We ran DFT (LDA) on rhombohedral CdSnO3 and found that its V/N is 13 A^3/atom.

When TaMoS4 (P-6m2, hexagonal) is calculated with PBE+D3(BJ), the density of states N(E) averaged over approximately EF ± 0.2 eV is 0.388 states/eV per atom.

We ran PET-OMat-S (machine-learned potential) on RuRhGa2 (P4/mmm) and found that its bulk elastic modulus is 189 GPa.

We ran PBE+D3(BJ) on ZnSnO2 (P4mm, tetragonal) and found that its ΔHf is -1.1 eV per atom.

We ran DFT (PBEsol) on Ta3WMo3 (R3m, rhombohedral) and found that its V/N is 16 A^3/atom.

We ran PET-OMat-S (machine-learned potential) on AgSe (F-43m) and found that its V/N is 27 A^3/atom.

When Cd3Zn3STe5 (P3m1, trigonal) is calculated with DFT (r2SCAN), the ΔHf is -0.6 eV per atom.

We ran DFT (LDA) on TaNbO5 (Pmn2_1, orthorhombic) (biaxially strained by -1.5% in the (001) plane) and found that its V/N is 13 A^3/atom.

We ran PET-OMat-S+D3(BJ) (machine-learned potential) on As2Se3 (C2/m) (+1% biaxial strain in the (100) plane) and found that its min. optical phonon freq. at Γ (imag. as negative) is 56.08 cm^-1.

When LiRuGa2 (Fm-3m, cubic) is calculated with PET-OMat-S (machine-learned potential) (remark: without LO-TO splitting), the highest optical phonon frequency at Γ is 385 cm^-1.

We ran DFT (PBEsol) on FeNi2 (I4/mmm, tetragonal) (fixed PtNi2 cell) and found that its min. optical phonon freq. at Γ (imag. as negative) is 154.0 cm^-1.

We ran DFT (PBEsol) on murashkoite (FeP) and found that its highest spin moment of any atom is 0.559 Bohr magnetons. As measured, FeP (Pnma) has an ordered moment of 0.46 μB (for Fe, 4.2 K, Fe I site).